Simulation summary

1. Na6ICl5 (C2/m): r²SCAN with spin–orbit coupling spin-splitting energy ΔE (VB) 0.00 meV, spin-splitting parameter α of the valence band 0.00 eV Å, conduction-band spin splitting Δc 0.00 meV, k-linear conduction-band spin-splitting coefficient 0.00 eV Å
2. Tb(OH)₂Cl (#11): r2SCAN meta-GGA electron m* at 7° relative to [101] 0.78 m_0, me* along b 0.95 m_0, electron m* at 11° relative to [101̄] 1.9 m_0
3. NdIrSi₃ (#107): r2SCAN meta-GGA intraband plasma frequency 4.01 eV, root mean square (RMS) electron velocity on the Fermi surface 6.33 ×10⁵ m/s, electrical resistivity times electron MFP 20.5 ×10⁻¹⁶ Ω m², min. plasma freq. 3.90 eV, largest principal plasma frequency 4.07 eV, figure of merit ρλ along the optimal transport axis 20.1 ×10⁻¹⁶ Ω m²
4. TiPS (#71): r2SCAN meta-GGA CIELAB lightness L* 73, color coordinate a* 1, color parameter b* -4, chroma in the CIE L*a*b* colour space 4
5. Nb₂Ru₃Pt₃ (#47): r2SCAN meta-GGA intraband plasma frequency 4.98 eV, root mean square (RMS) electron velocity on the Fermi surface 5.77 ×10⁵ m/s, electrical resistivity times electron MFP 12.1 ×10⁻¹⁶ Ω m², min. plasma freq. 4.06 eV, largest principal plasma frequency 5.64 eV, figure of merit ρλ along the optimal transport axis 9.65 ×10⁻¹⁶ Ω m²
6. (NH₄)₃Ga₂(PO₄)₃ (#15): r2SCAN meta-GGA mean Bader charge on nitrogen atoms -1.20 e, mean Bader charge on hydrogen atoms 0.51 e, mean Bader charge on gallium atoms 2.09 e, mean Bader charge on phosphorus atoms 3.88 e, mean Bader charge on oxygen atoms -1.53 e
7. YPt (#63): r2SCAN meta-GGA Y 4d PDOS at EF (states/eV/Y atom) 0.84, Pt 5d PDOS at EF (states/eV/Pt atom) 0.14
8. PaSnI6 (C2/m): r²SCAN+rVV10 energy offset ΔE to the next same-spin valence band 0.79 eV
9. Co₆Sn₅B₂ (#189): r2SCAN meta-GGA atomic volume 13.9 Å3/atom
10. GeAsSe (#12): r²SCAN+rVV10 Ge 4s electron count per atom (filled states) 1.4, occupied Ge 4s band center relative to the valence band maximum -9.39 eV, Ge 4p electron count per atom (filled states) 2.3, As 4s electron count per atom (filled states) 1.7, occupied As 4s band center relative to the valence band maximum -10.49 eV, As 4p electron count per atom (filled states) 3.3
11. TlCuUS3 (Cmcm): r2SCAN meta-GGA shortest Cu–S bond length 2.29 angstrom, shortest U–S bond length 2.72 angstrom, shortest Tl–S bond length 3.30 angstrom
12. ThPuCl₆ (#148): r²SCAN+rVV10 electron density-of-states effective mass 7.4 m_0, conduction band effective density of states Nc at 300 K 5.1e+20 per cm³, energy of the next same-spin conduction band above the lowest conduction band 0.00 eV, ΔE from CBM to opposite-spin CBM 0.14 eV, hole effective mass 12 m_0, density of states effective mass of holes 8.7 m_0
13. TiTaO₄ (#109): r²SCAN+U shifted to the HSE06 gap theoretical absorption onset relative to the band gap 0.35 eV, threshold energy for direct absorption of 10 per micrometer 2.99 eV, 589 nm absorption coefficient due to k-conserving transitions 0.029 per μm, ideal solar conversion efficiency of a 0.5 micron thick PV cell without phonon-assisted absorption 12.6 %
14. Sc5Ta (Amm2): r2SCAN meta-GGA bulk modulus K 71 GPa
15. Y₂NiPt₃Al₂ (#156): r2SCAN meta-GGA ε2^inter(0.5 eV) 90, ε2^inter(0.75 eV) 49, ε2^inter(1 eV) 29, ε2^inter(1.25 eV) 21, ε2^inter(1.5 eV) 17, ε2^inter(2 eV) 12
16. Sr₂EuSbBr₃ (#123): r²SCAN+rVV10 E_f -1.99 eV per atom
17. CaNi₂Cu₁₀ (#69): r2SCAN meta-GGA CIELAB lightness L* 83, color coordinate a* 1, color parameter b* 4, chroma in the CIE L*a*b* colour space 4
18. Pt₃AlO₈ (#166): r²SCAN+rVV10 Bader volume averaged over Pt sites 12.6 Å^3, Bader volume averaged over Al sites 3.5 Å^3, Bader volume averaged over O sites 12.0 Å^3
19. Mn2FeIr9 (P4/mmm): r2SCAN meta-GGA E_f -0.18 eV per atom
20. Rb₄YAc₃O₈ (#166): r2SCAN meta-GGA VB1–VB2 splitting 0.00 eV
21. RbLiZrF₆ (#163): r2SCAN meta-GGA theoretical Eg 7.85 eV
22. KTlIn₂Te₄ (#97): r²SCAN+rVV10 atomic volume 33.1 Å3/atom
23. Zr₄As₃P (#164): r2SCAN meta-GGA (remark: metallic, and in good metals electrons carry most of the heat) K/G 1.71, longitudinal elastic wave velocity (vl) 6.00 km s⁻¹, transverse acoustic velocity 3.44 km s⁻¹, Debye-averaged speed of sound 3.82 km s⁻¹, θD 419 K, minimum lattice contribution to the thermal conductivity 0.97 W/(m K)
24. C₁₂H₁₀Cl₂HgN₄O₂ (#13): r²SCAN+rVV10 shortest N–H bond length 1.03 angstrom, shortest C–H bond length 1.08 angstrom, shortest C–O bond length 1.24 angstrom, shortest C–N bond length 1.33 angstrom, dNN(C–C) 1.39 angstrom, shortest Hg–Cl bond length 2.36 angstrom